Calculated properties

At the r²SCAN level, Au₄Cs (P6̄m2, no. 187) (element: Au) shows an average Au 4f7/2 screening shift of 0.22 eV.
At the r²SCAN level, epsilon-InAu₃ (element: Au) shows an average Au 4f7/2 screening shift of 0.08 eV.